{"formula": "CaRhIrGe₂", "sg": "I4̄m2", "xc": "r2SCAN", "remark": "metallic, and in good metals electrons carry most of the heat", "K/G": 1.75, "P-wave velocity VP [km/s]": 4.90, "shear sound velocity [km/s]": 2.79, "Debye velocity [km/s]": 3.10, "Debye temperature θD [K]": 353, "minimum lattice thermal conductivity κ_min [W/m-K]": 0.85}
{"formula": "BaPt₂S₄", "sg": "P2₁/m", "xc": "r2SCAN", "K/G": 2.39, "P-wave velocity VP [km/s]": 3.55, "shear sound velocity [km/s]": 1.84, "Debye velocity [km/s]": 2.06, "Debye temperature θD [K]": 217, "minimum lattice thermal conductivity κ_min [W/m-K]": 0.50}
{"formula": "WMo3Cr4", "sg": "Pmmm", "xc": "r2SCAN", "remark": "metallic, and in good metals electrons carry most of the heat", "K/G": 1.94, "P-wave velocity VP [km/s]": 6.29, "shear sound velocity [km/s]": 3.48, "Debye velocity [km/s]": 3.87, "Debye temperature θD [K]": 482, "minimum lattice thermal conductivity κ_min [W/m-K]": 1.3}
{"formula": "TbPd₂Ga", "sg": "Pnma", "xc": "r2SCAN", "remark": "metallic, and in good metals electrons carry most of the heat", "K/G": 3.34, "P-wave velocity VP [km/s]": 4.07, "shear sound velocity [km/s]": 1.88, "Debye velocity [km/s]": 2.12, "Debye temperature θD [K]": 240, "minimum lattice thermal conductivity κ_min [W/m-K]": 0.63}
{"formula": "Cu₂Si", "sg": "Cmmm", "xc": "r2SCAN", "remark": "metallic, and in good metals electrons carry most of the heat", "K/G": 3.29, "P-wave velocity VP [km/s]": 5.49, "shear sound velocity [km/s]": 2.55, "Debye velocity [km/s]": 2.88, "Debye temperature θD [K]": 375, "minimum lattice thermal conductivity κ_min [W/m-K]": 1.1}
{"formula": "BaPt", "sg": "Cmcm", "xc": "r2SCAN", "remark": "metallic, and in good metals electrons carry most of the heat", "K/G": 2.60, "P-wave velocity VP [km/s]": 2.75, "shear sound velocity [km/s]": 1.39, "Debye velocity [km/s]": 1.55, "Debye temperature θD [K]": 150, "minimum lattice thermal conductivity κ_min [W/m-K]": 0.32}
{"formula": "CuCd(SeO₃)₂", "sg": "P2₁/c", "xc": "r2SCAN", "K/G": 2.41, "P-wave velocity VP [km/s]": 3.62, "shear sound velocity [km/s]": 1.87, "Debye velocity [km/s]": 2.09, "Debye temperature θD [K]": 257, "minimum lattice thermal conductivity κ_min [W/m-K]": 0.69}
{"formula": "HfTiIn₂", "sg": "P4/mmm", "xc": "r2SCAN", "remark": "metallic, and in good metals electrons carry most of the heat", "K/G": 1.64, "P-wave velocity VP [km/s]": 4.43, "shear sound velocity [km/s]": 2.57, "Debye velocity [km/s]": 2.85, "Debye temperature θD [K]": 311, "minimum lattice thermal conductivity κ_min [W/m-K]": 0.72}
{"formula": "Nb₂CoZn₃", "sg": "P6₃/mmc", "xc": "r2SCAN", "remark": "metallic, and in good metals electrons carry most of the heat", "K/G": 1.76, "P-wave velocity VP [km/s]": 5.80, "shear sound velocity [km/s]": 3.30, "Debye velocity [km/s]": 3.67, "Debye temperature θD [K]": 449, "minimum lattice thermal conductivity κ_min [W/m-K]": 1.2}
{"formula": "Ni4Pt", "sg": "I4/m", "xc": "r2SCAN", "remark": "metallic, and in good metals electrons carry most of the heat", "K/G": 2.37, "P-wave velocity VP [km/s]": 5.33, "shear sound velocity [km/s]": 2.77, "Debye velocity [km/s]": 3.10, "Debye temperature θD [K]": 408, "minimum lattice thermal conductivity κ_min [W/m-K]": 1.2}
{"formula": "Pd2AuSb", "sg": "Fm-3m", "xc": "r2SCAN", "remark": "metallic, and in good metals electrons carry most of the heat", "K/G": 7.15, "P-wave velocity VP [km/s]": 3.69, "shear sound velocity [km/s]": 1.27, "Debye velocity [km/s]": 1.44, "Debye temperature θD [K]": 166, "minimum lattice thermal conductivity κ_min [W/m-K]": 0.52}
{"formula": "La2SnN", "sg": "Cccm", "xc": "r2SCAN+rVV10", "remark": "metallic, and in good metals electrons carry most of the heat", "K/G": 2.39, "P-wave velocity VP [km/s]": 3.20, "shear sound velocity [km/s]": 1.66, "Debye velocity [km/s]": 1.85, "Debye temperature θD [K]": 181, "minimum lattice thermal conductivity κ_min [W/m-K]": 0.39}
{"formula": "K₃EuSi₃O₈(OH)₂", "sg": "Pnma", "xc": "r2SCAN", "K/G": 1.84, "P-wave velocity VP [km/s]": 5.20, "shear sound velocity [km/s]": 2.92, "Debye velocity [km/s]": 3.25, "Debye temperature θD [K]": 401, "minimum lattice thermal conductivity κ_min [W/m-K]": 1.1}
{"formula": "Mg₂CoRhSb₂", "sg": "Ibam", "xc": "r2SCAN", "remark": "metallic, and in good metals electrons carry most of the heat", "K/G": 2.06, "P-wave velocity VP [km/s]": 4.58, "shear sound velocity [km/s]": 2.48, "Debye velocity [km/s]": 2.77, "Debye temperature θD [K]": 310, "minimum lattice thermal conductivity κ_min [W/m-K]": 0.75}
{"formula": "Sr₂Mg₃In₄Al", "sg": "P4̄m2", "xc": "r2SCAN", "remark": "metallic, and in good metals electrons carry most of the heat", "K/G": 1.80, "P-wave velocity VP [km/s]": 3.97, "shear sound velocity [km/s]": 2.24, "Debye velocity [km/s]": 2.50, "Debye temperature θD [K]": 248, "minimum lattice thermal conductivity κ_min [W/m-K]": 0.52}
{"formula": "Y2Pt3Ge", "sg": "R-3m", "xc": "r2SCAN", "remark": "metallic, and in good metals electrons carry most of the heat", "K/G": 2.22, "P-wave velocity VP [km/s]": 4.51, "shear sound velocity [km/s]": 2.39, "Debye velocity [km/s]": 2.67, "Debye temperature θD [K]": 301, "minimum lattice thermal conductivity κ_min [W/m-K]": 0.74}
{"formula": "CaVSbO₆", "sg": "P3̄1c", "xc": "r2SCAN", "K/G": 2.25, "P-wave velocity VP [km/s]": 6.30, "shear sound velocity [km/s]": 3.33, "Debye velocity [km/s]": 3.72, "Debye temperature θD [K]": 476, "minimum lattice thermal conductivity κ_min [W/m-K]": 1.3}
{"formula": "KInGe2O6", "sg": "C2/c", "xc": "r2SCAN", "K/G": 1.97, "P-wave velocity VP [km/s]": 5.75, "shear sound velocity [km/s]": 3.16, "Debye velocity [km/s]": 3.52, "Debye temperature θD [K]": 441, "minimum lattice thermal conductivity κ_min [W/m-K]": 1.2}
{"formula": "La₄SbTe₃", "sg": "Cmmm", "xc": "r2SCAN+rVV10", "remark": "metallic, and in good metals electrons carry most of the heat", "K/G": 2.04, "P-wave velocity VP [km/s]": 3.90, "shear sound velocity [km/s]": 2.12, "Debye velocity [km/s]": 2.37, "Debye temperature θD [K]": 218, "minimum lattice thermal conductivity κ_min [W/m-K]": 0.43}
{"formula": "Sc₃BiSb₂", "sg": "Immm", "xc": "r2SCAN+rVV10", "remark": "metallic, and in good metals electrons carry most of the heat", "K/G": 1.75, "P-wave velocity VP [km/s]": 4.42, "shear sound velocity [km/s]": 2.52, "Debye velocity [km/s]": 2.80, "Debye temperature θD [K]": 283, "minimum lattice thermal conductivity κ_min [W/m-K]": 0.60}
{"formula": "Sc₂Fe₃Ga₄", "sg": "Fmmm", "xc": "r2SCAN", "remark": "metallic, and in good metals electrons carry most of the heat", "K/G": 2.25, "P-wave velocity VP [km/s]": 5.11, "shear sound velocity [km/s]": 2.70, "Debye velocity [km/s]": 3.02, "Debye temperature θD [K]": 361, "minimum lattice thermal conductivity κ_min [W/m-K]": 0.94}
{"formula": "Mn(OH)Cl", "sg": "Pnma", "xc": "r2SCAN+U+rVV10", "K/G": 2.49, "P-wave velocity VP [km/s]": 4.43, "shear sound velocity [km/s]": 2.27, "Debye velocity [km/s]": 2.54, "Debye temperature θD [K]": 313, "minimum lattice thermal conductivity κ_min [W/m-K]": 0.86}
{"formula": "TiO(IO₃)₂", "sg": "Cmc2₁", "xc": "r2SCAN+rVV10", "K/G": 0.97, "P-wave velocity VP [km/s]": 4.56, "shear sound velocity [km/s]": 3.00, "Debye velocity [km/s]": 3.29, "Debye temperature θD [K]": 399, "minimum lattice thermal conductivity κ_min [W/m-K]": 0.98}
{"formula": "In₄Te₃Se", "sg": "P2/c", "xc": "r2SCAN+rVV10", "remark": "metallic, and in good metals electrons carry most of the heat", "K/G": 3.20, "P-wave velocity VP [km/s]": 3.31, "shear sound velocity [km/s]": 1.55, "Debye velocity [km/s]": 1.75, "Debye temperature θD [K]": 171, "minimum lattice thermal conductivity κ_min [W/m-K]": 0.38}